- YPdCuSi2 (I-4m2): r2SCAN average Y Bader charge 1.74 e, average Pd Bader charge -0.99 e, average Cu Bader charge -0.20 e, average Si Bader charge -0.27 e
- Gd₃Ni₈Al (P6₃/mmc): r2SCAN average Gd Bader charge 1.35 e, average Ni Bader charge -0.64 e, average Al Bader charge 1.11 e
- Zn₄AsPI₂ (I-4): r²SCAN+rVV10 average Zn Bader charge 0.65 e, average As Bader charge -0.77 e, average P Bader charge -0.86 e, average I Bader charge -0.48 e
- Ba2Au6GeSi (C2/m): r2SCAN average Ba Bader charge 1.40 e, average Au Bader charge -0.71 e, average Ge Bader charge 0.27 e, average Si Bader charge 1.20 e
- Li₃Ca₂TaO₆ (C2/m): r2SCAN average Li Bader charge 0.90 e, average Ca Bader charge 1.54 e, average Ta Bader charge 2.93 e, average O Bader charge -1.45 e
- Sc₂MgGa₉ (P4/mmm): r2SCAN average Sc Bader charge 1.42 e, average Mg Bader charge 1.60 e, average Ga Bader charge -0.49 e
- La₃IrSn₃ (C2/m): r2SCAN average La Bader charge 1.38 e, average Ir Bader charge -1.65 e, average Sn Bader charge -0.83 e
- CH6N5NaO3 (C2/c): r²SCAN+rVV10 average Na Bader charge 0.89 e, average C Bader charge 1.56 e, average O Bader charge -1.08 e, average N Bader charge -0.52 e, average H Bader charge 0.57 e
- Ca₂ScZrO₆ (P2₁/c): r2SCAN average Ca Bader charge 1.60 e, average Sc Bader charge 2.10 e, average Zr Bader charge 2.63 e, average O Bader charge -1.32 e
- Sr3N2 (R-3c): r2SCAN average Sr Bader charge 1.35 e, average N Bader charge -2.02 e
- tungsten bronze K₂YNb₅O₁₅: r2SCAN average K Bader charge 0.88 e, average Y Bader charge 2.31 e, average Nb Bader charge 2.93 e, average O Bader charge -1.25 e
- AcSc(PO₄)₂ (P-3m1): r2SCAN average Sc Bader charge 2.22 e, average Ac Bader charge 2.43 e, average P Bader charge 3.90 e, average O Bader charge -1.56 e
- Y₂SnSb (Cmcm): r²SCAN+rVV10 average Y Bader charge 1.63 e, average Sn Bader charge -1.46 e, average Sb Bader charge -1.81 e
- NiMnSe3 (R-3): r2SCAN average Ni Bader charge 0.63 e, average Mn Bader charge 1.14 e, average Se Bader charge -0.59 e
- CaZnGaAl₂ (I4mm): r2SCAN average Ca Bader charge 1.38 e, average Zn Bader charge -1.45 e, average Ga Bader charge -1.81 e, average Al Bader charge 0.94 e
- Rb₃NpO₄ (P2/c): r²SCAN+U average Rb Bader charge 0.83 e, average Np Bader charge 2.60 e, average O Bader charge -1.27 e
- tetradymite (Bi₁₄Te₁₃S₈): r²SCAN+rVV10 average Bi Bader charge 0.97 e, average Te Bader charge -0.45 e, average S Bader charge -0.96 e
- CaMgAu6 (P4/mmm): r2SCAN average Ca Bader charge 1.42 e, average Mg Bader charge 1.65 e, average Au Bader charge -0.51 e
- SrIr₂InSn (P4/nmm): r2SCAN average Sr Bader charge 1.44 e, average Ir Bader charge -1.22 e, average In Bader charge 0.50 e, average Sn Bader charge 0.51 e
- Ba₆Y₃Cu₆Co₃O₂₂ (P2/m): r²SCAN+U average Ba Bader charge 1.58 e, average Y Bader charge 2.24 e, average Cu Bader charge 1.11 e, average Co Bader charge 1.54 e, average O Bader charge -1.25 e
- MgZn2-type KPb₂: r2SCAN average K Bader charge 0.74 e, average Pb Bader charge -0.37 e
- Co₂Si₃ (P-4c2): r2SCAN average Co Bader charge -0.59 e, average Si Bader charge 0.39 e
- La8Zn2Ge (C2/m): r2SCAN average La Bader charge 0.66 e, average Zn Bader charge -1.66 e, average Ge Bader charge -1.98 e
- Ag6Au5Zn (Immm): r2SCAN average Ag Bader charge 0.16 e, average Au Bader charge -0.29 e, average Zn Bader charge 0.51 e
- Mg₂TiRh₄Ga (P4/mmm): r2SCAN average Mg Bader charge 1.60 e, average Ti Bader charge 1.52 e, average Rh Bader charge -1.28 e, average Ga Bader charge 0.41 e
- C₈H₁₃N₂O₅P (Pc): r²SCAN+rVV10 average C Bader charge 0.28 e, average H Bader charge 0.20 e, average P Bader charge 3.67 e, average O Bader charge -1.29 e, average N Bader charge -1.06 e
- Ti₅CN₄ (Immm): r2SCAN average Ti Bader charge 1.84 e, average C Bader charge -1.94 e, average N Bader charge -1.81 e
- BaZr₂F₁₀ (C2/c): r2SCAN average Ba Bader charge 1.79 e, average Zr Bader charge 2.88 e, average F Bader charge -0.76 e
- Na₂VF₅ (C2/c): r²SCAN+U average Na Bader charge 0.91 e, average V Bader charge 2.12 e, average F Bader charge -0.79 e
- Mg₂Co₂Ge (P4/mbm): r2SCAN average Mg Bader charge 1.55 e, average Co Bader charge -1.15 e, average Ge Bader charge -0.81 e
- Sc3MgRu4 (R-3m): r2SCAN average Sc Bader charge 1.47 e, average Mg Bader charge 1.57 e, average Ru Bader charge -1.50 e
- NH₄FeMo₂O₈ (Pnma): r²SCAN+U average N Bader charge -1.15 e, average H Bader charge 0.50 e, average Fe Bader charge 2.04 e, average Mo Bader charge 2.78 e, average O Bader charge -1.06 e